At the r2SCAN+rVV10 level, CaI$_{2}$ (P$\bar{3}$m1) shows an in-plane (ab) electron effective mass of 0.56 m_0 and an electron m* (∥ c) of 2.9 m_0.

At the r2SCAN + SOC level, Sn$_{4}$GeTe$_{4}$Se (R3m) shows a valence-band spin splitting Δ$_{v}$ of 200 meV, a valence-band linear Rashba/Dresselhaus spin-splitting coefficient of 2.1 eV Å, a conduction band spin-splitting energy of 130 meV and a spin-splitting parameter α of the conduction band of 3.3 eV Å.

According to r²SCAN, Sr$_{2}$IrSn$_{8}$ (P4/mmm) has an Ir 5d PDOS per atom integrated over occupied states of 8.2, an E$_{F}$-referenced center of mass of the occupied Ir 5d partial DOS of -3.02 eV, a Sn 5s PDOS per atom integrated over occupied states of 1.6, an E$_{F}$-referenced center of mass of the occupied Sn 5s partial DOS of -7.04 eV, a Sn 5p PDOS per atom integrated over occupied states of 2.6 and an E$_{F}$-referenced center of mass of the occupied Sn 5p partial DOS of -2.97 eV.

According to r²SCAN, PdPtSb (Pnma) has an imaginary part of the dielectric constant due to interband transitions at 3 eV of 12 and an imaginary part of the dielectric constant due to interband transitions at 5 eV of 7.8.